Calculated properties

HSE gives interstitial O near the interface of Al2O3 on cation-terminated In0.5Ga0.5As(001) (0.7 Å into the In0.5Ga0.5As from interface 2, the lower cation-terminated (001) face of In0.5Ga0.5As against Al2O3, bonded to 1 As + 1 In at charge +2, bonded to 1 Al + 1 Ga + 1 In at charge -2) (remark: one site in one model; this method missed its lab check) an isotropic As-75 hyperfine coupling of the atom with the most spin (charge state +1) of 48.4 MHz.